V2Cr3Si3 in Ibam; r²SCAN; V 3d projected DOS at the Fermi level (states/eV per V atom) 0.88; Cr 3d projected DOS at the Fermi level (states/eV per Cr atom) 0.73; Si 3p projected DOS at the Fermi level (states/eV per Si atom) 0.12
Sn3AsTe2 in C2/c; r2SCAN+rVV10; Sn 5s projected DOS at the Fermi level (states/eV per Sn atom) 0.20; Sn 5p projected DOS at the Fermi level (states/eV per Sn atom) 0.20; As 4s projected DOS at the Fermi level (states/eV per As atom) 0.038; As 4p projected DOS at the Fermi level (states/eV per As atom) 0.55; Te 5s projected DOS at the Fermi level (states/eV per Te atom) 0.019; Te 5p projected DOS at the Fermi level (states/eV per Te atom) 0.45